First-principles data

formula & case & theory & remark & areal density of contacts from the film's Hf to the electrode's Ti [per nm²] & shortest length of contacts from the film's Hf to the electrode's Ti [Å] & mean length of contacts from the film's Hf to the electrode's Ti [Å] \\
\hline
a shorted capacitor of tetragonal (P42/nmc) HfO2 (100) between N-ended TiN(111) electrodes & 8 cation planes thick, clamped to the polar phase's lattice, pseudocubic indices, fourfold axis in the plane along the polar phase's long axis, rock-salt TiN strained to fit the film, abrupt single-domain model, at the narrower of its two interfaces & r2SCAN+rVV10 & not checked against measurements; an electrode reconstructed; the film reconstructed here & 14.0 & 2.96 & 3.46 \\